Ni2SnSb [P-6m2, #187] by r2SCAN meta-GGA → reflectance at 450 nm 43 %, reflectance at 550 nm 50 %, reflectance at 633 nm 54 %, reflectance at 650 nm 55 %
Eu6OsO12 [R-3, #148], 151Eu Mössbauer spectrum by r2SCAN meta-GGA → δIS (Eu, rel. to EuF3) 0.8 mm/s